Computed values

DFT (r2SCAN) gives InBiS3 (R3m, no. 160) an electron mass in the lightest direction of 0.32 mₑ, an electron mass in the heaviest direction of 0.99 mₑ, a density-of-states mass of the electrons of 0.43 mₑ, an electrons' distance to the next band at their edge of 0.83 eV, an electrons' least distance to the next band, among the states near their edge of 0.72 eV and a hole mass in the lightest direction of 0.98 mₑ. a calculation of effective masses (r2SCAN on HSE06+D3's structure, without spin-orbit coupling) gives ZrCl2 (P63/mmc) an electron mass in the lightest direction of 0.68 mₑ, an electron mass in the heaviest direction of 0.82 mₑ, a density-of-states mass of the electrons of 2.34 mₑ, an electrons' distance to the next band at their edge of 0.55 eV, an electrons' least distance to the next band, among the states near their edge of 0.33 eV and a mean hole mass of 0.69 mₑ. a calculation of effective masses (r2SCAN on LDA's structure, without spin-orbit coupling) gives NaYGe2N4 (I-4) an electron mass in the lightest direction of 0.32 mₑ, an electron mass in the heaviest direction of 0.37 mₑ, a density-of-states mass of the electrons of 0.35 mₑ, an electrons' distance to the next band at their edge of 1.35 eV, an electrons' least distance to the next band, among the states near their edge of 1.23 eV and a mean hole mass of 1.05 mₑ. r2SCAN+D3 gives BiIBr2 (C2/m, no. 12) an electron mass in the lightest direction of 0.23 mₑ, an electron mass in the heaviest direction of 4.25 mₑ, a density-of-states mass of the electrons of 1.28 mₑ, an electrons' distance to the next band at their edge of 0.67 eV, an electrons' least distance to the next band, among the states near their edge of 0.26 eV and a hole mass in the lightest direction of 1.28 mₑ. r2SCAN+rVV10 predicts that SmAgSe2 (P3m1) has an electron mass in the lightest direction of 0.66 mₑ, an electron mass in the heaviest direction of 2.22 mₑ, a density-of-states mass of the electrons of 2.46 mₑ, an electrons' distance to the next band at their edge of 1.96 eV, an electrons' least distance to the next band, among the states near their edge of 0.68 eV and a hole mass in the lightest direction of 0.68 mₑ. r2SCAN+rVV10 predicts that SnGeO3 (R-3) has an electron mass in the lightest direction of 0.70 mₑ, an electron mass in the heaviest direction of 3.83 mₑ, a density-of-states mass of the electrons of 3.61 mₑ, an electrons' distance to the next band at their edge of 1.51 eV, an electrons' least distance to the next band, among the states near their edge of 1.13 eV and a hole mass in the lightest direction of 0.38 mₑ. DFT (r2SCAN) gives ScTl3Cl6 (Fm-3m, no. 225) an electron mass in the lightest direction of 1.092 mₑ, an electron mass in the heaviest direction of 1.092 mₑ, a density-of-states mass of the electrons of 2.939 mₑ, an electrons' distance to the next band at their edge of 0.40 eV, a hole mass in the lightest direction of 0.742 mₑ and a hole mass in the heaviest direction of 0.742 mₑ. In the lab, SnS (Pnma) shows an electron mass of 0.45 m_e (orthorhombic, density-of-states) and a hole mass of 0.95 m_e (orthorhombic, density-of-states). DFT (r2SCAN) predicts that α-SnS (Pnma) has an electron mass in the lightest direction of 0.19 mₑ, an electron mass in the heaviest direction of 0.31 mₑ, a density-of-states mass of the electrons of 0.36 mₑ, an electrons' distance to the next band at their edge of 0.00 eV, an electrons' least distance to the next band, among the states near their edge of 0.00 eV and a hole mass in the lightest direction of 0.22 mₑ.